Simulation summary

| compound | space group | system | functional | remark | specific surface energy [J/m2] | observed |
|---|---|---|---|---|---|---|
| L12 PdNi3 (111) | - | 6.3 Å thick layer | MEAM (force field) | - | 1.50 | - |
| wurtzite GaN | P63mc | (10-10) surface, 8.3 Å film | PET-MAD-S 1.6 (machine-learned potential) | - | 1.83 | - |
| dizirconium silicide (101) | #140 | 10.3 Å thick layer | PBEsol | - | 2.19 | - |
| Ag3Sn (100) | #59 | 7.2 Å thick layer | PET-OMAD-S (machine-learned potential) | - | 0.77 | - |
| LuScP2 (110) | #123 | 10.9 Å thick layer | AM05 | doubtful: it includes the strain energy of another functional's geometry | 0.90 | - |
| SrPtIn2 | Cmcm | (001) surface, 15.7 Å film | WC | doubtful: it includes the strain energy of another functional's geometry | 1.09 | - |
| MgAg (10-10) | #166 | 4.3 Å thick layer | LDA | - | 0.99 | - |
| hcp nickel (10-10) | #194 | 8.6 Å thick layer | SevenNet-l3i5 (machine-learned potential) | - | 2.14 | Ni (Fm-3m): mean surface energy 1.73 J/m² |
| Ca3BN3 (110) | #123 | 5.0 Å thick layer | SevenNet-0+D3(BJ) (machine-learned potential) | - | 0.76 | - |
| In2NAs (11-20) | #160 | 5.8 Å thick layer | PET-MAD-S 1.6 (machine-learned potential) | - | 0.58 | - |
| CsCl-type CoSi | Pm-3m | (110) surface, 5.8 Å film | PBEsol | - | 1.20 | - |
| AlVC2 (10-10) | #186 | 14.2 Å thick layer | PBEsol | - | 1.94 | - |
| Sc4AlN5 (110) | #139 | 6.7 Å thick layer | PBE | - | 1.06 | - |
| TiNbRu2 (110) | #225 | 6.6 Å thick layer | PET-OMat-S (machine-learned potential) | - | 2.13 | - |
| CuBi2 (101) | #140 | 6.6 Å thick layer | PBEsol | - | 0.40 | - |
| LuGa3 | Pm-3m | (111) surface, 7.3 Å film | PBE | - | 0.95 | - |
| cubic SrF2 | Fm-3m | (110) surface, 16.3 Å film | LDA | doubtful: it includes the strain energy of another functional's geometry | 0.71 | SrF2 (fluorite, Fm-3m): surface energy 0.42 J/m² (controlled cleavage) |
| Al2AsN (010) | #8 | 5.4 Å thick layer | PBEsol | - | 0.71 | - |
| Hg2STe | R3m | (11-20) surface, 6.5 Å film | PET-MAD-S 1.6 (machine-learned potential) | - | 0.18 | - |
| Pb2SnSe3 (100) | #71 | 8.5 Å thick layer | PBEsol | - | 0.34 | - |
| CaZn2Ge2 (100) | #129 | 8.5 Å thick layer | LDA | doubtful: it includes the strain energy of another functional's geometry | 0.93 | - |
| Ga2AlP3 (100) | #119 | 3.9 Å thick layer | PBE+D3 | doubtful: it includes the strain energy of another functional's geometry | 0.81 | - |
| InGa3P4 (010) | #8 | 3.9 Å thick layer | PBEsol | - | 0.64 | - |
| GaAlAs2 (100) | #5 | 8.1 Å thick layer | LDA | doubtful: it includes the strain energy of another functional's geometry | 0.85 | - |